Task: estimate the B2GP-PLYP-D3(BJ)//ωB97X-D3(BJ) result for the gas-phase ion-pair formation e⁻ + InMe(iPr) → InMe⁻ + iPr⁺ + e⁻ (remark: not checked against measurements).
Answer: 0 K thermochemical threshold energy 7.90 eV

Task: estimate the ωB97M-V//ωB97X-D3(BJ) result for the gas-phase dissociative electron attachment e⁻ + VCl3(NHMe) → VCl2(NHMe)⁻ + Cl (remark: not checked against measurements).
Answer: 0 K thermochemical threshold energy 1.25 eV

Task: estimate the B2GP-PLYP-D3(BJ)//ωB97X-D3(BJ) result for the gas-phase dissociative ionization e⁻ + 4-NCC6H4NH2 → C6H6N⁺ (SMILES Nc1cc[c]cc1) + CN + 2 e⁻ (parent molecule: 4-aminobenzonitrile) (remark: this method's mean absolute error is over its lab check's limit).
Answer: 0 K thermochemical threshold energy 13.79 eV

Task: estimate the B2GP-PLYP-D3(BJ)//ωB97X-D3(BJ) result for the gas-phase dissociative ionization e⁻ + Mo(MeCp)(CO)(NO) → Mo(MeCp)(NO)⁺ + CO + 2 e⁻ (remark: not checked against measurements; the double hybrid and the other functionals disagree).
Answer: 0 K thermochemical threshold energy 9.43 eV

Q: What does CCSD(T)//ωB97X-D3(BJ) give for the gas-phase ion-pair formation e⁻ + SiEtCl2 → SiCl2⁻ + C2H5⁺ + e⁻ (remark: not checked against measurements)?
A: The 0 K thermochemical threshold energy is 8.80 eV.

Q: What does PBE0-D3(BJ)//ωB97X-D3(BJ) give for the gas-phase dissociative electron attachment e⁻ + Ru(allyl)2(CO) → Ru(allyl)2⁻ + CO (remark: not checked against measurements)?
A: The 0 K thermochemical threshold energy is 0.95 eV.

Q: What does r2SCAN-D4//ωB97X-D3(BJ) give for the gas-phase EI fragmentation pathway OsO3F2 + e⁻ → OsO3F + F⁺ + 2e⁻ (remark: not checked against measurements)?
A: The 0 K thermochemical threshold energy is 20.91 eV.

Q: What does CCSD(T)//ωB97X-D3(BJ) give for the gas-phase dissociative ionization e⁻ + (CH2SiCl2)2 → C2H3Cl4Si2 (SMILES Cl[Si]1(Cl)[CH][Si](Cl)(Cl)C1) + H⁺ + 2 e⁻ (parent molecule: 1,1,3,3-tetrachloro-1,3-disilacyclobutane) (remark: not checked against measurements)?
A: The 0 K thermochemical threshold energy is 17.84 eV.